DFT results

Q: What does r²SCAN with HSE06 band edges give for a rhenium atom occupying a hafnium lattice site (ReHf) in ordered Hf0.5Zr0.5O2 in P-1 (atomically ordered alloy)?
A: The zero-phonon transition energy for hole capture by the q = 0 defect is 2.98 eV, the d_FC (hole capture, initial charge state 0) is 1.25 eV, the mean phonon energy ħω for hole capture at q = 0 is 51 meV, the lower bound on the Huang–Rhys factor S for hole capture in charge state 0 is 24.4, the classical activation energy for non-radiative capture of a hole by the defect with charge 0 is 0.60 eV and the FWHM at 300 K of the luminescence from hole capture by a centre of charge 0 is 0.68 eV.

Q: What does RPBE//rev-vdW-DF2 give for the reaction HCOOH* → HCOO* + H* on Rh(111) precovered with 1.9 (EtCp) per nm² (1.57 nm² cell) (remark: any barrier to entering the layer is left out)?
A: The transition-state energy relative to the gas-phase reactant is 0.48 eV.